Calculated properties

The (100) surface of NbNiGe (Pnma) (6.2 Å film) was studied in DFT (LDA) (remark: doubtful: it includes the strain energy of another functional's geometry), where its surface energy equals 3.11 J/m2. Within DFT-HSE06, a (10-10) slab of hexagonal Ca3RhIn3Ge2 (P-62m) (19.0 Å thick) (remark: doubtful: it includes the strain energy of another functional's geometry) is found to have a surface energy of 0.94 J/m2. Within CHGNet 0.3.0 (machine-learned potential), a (0001) slab of D019 Co3Pt (6.1 Å thick) is found to have a surface energy of 1.19 J/m2. A (110) slab of tetragonal VPd (P4/mmm) (3.8 Å thick) was studied in SevenNet-l3i5 (machine-learned potential), where its surface energy equals 1.81 J/m2. Within PET-OMat-S (machine-learned potential), a (110) slab of tetragonal ordered W0.625Mo0.375 (P4/mmm) (4.4 Å thick) is found to have a surface energy of 2.89 J/m2. The (11-20) surface of LaNiCu2 (R3m) (4.1 Å film) was studied in r²SCAN+rVV10, where its surface energy equals 1.53 J/m2. Within vdW-DF3-opt2, a (100) slab of orthorhombic ZrNi5B2 (Immm) (8.4 Å thick) (remark: doubtful: it includes the strain energy of another functional's geometry) is found to have a surface energy of 2.73 J/m2. A (010) slab of monoclinic Ni2AuAgSn4 (C2/m) (4.1 Å thick) was studied in DFT-HSE06 (remark: doubtful: it includes the strain energy of another functional's geometry), where its surface energy equals 0.89 J/m2. A (111) slab of cubic WIr3 (Pm-3m) (4.5 Å thick) was studied in DFT-PBEsol, where its surface energy equals 2.69 J/m2. Within r²SCAN+D3(BJ)-ATM, a (001) slab of roterbärite (CuPdBiSe3) (13.3 Å thick) is found to have a surface energy of 0.39 J/m2. The (100) surface of Mn2ZrGe2 (I4/mmm) (5.6 Å film) was studied in DFT (LDA) (remark: doubtful: it includes the strain energy of another functional's geometry), where its surface energy equals 2.54 J/m2. A (10-10) slab of hexagonal La3RhPt2In3 (P-62m) (19.9 Å thick) was studied in DFT-r2SCAN, where its surface energy equals 1.14 J/m2.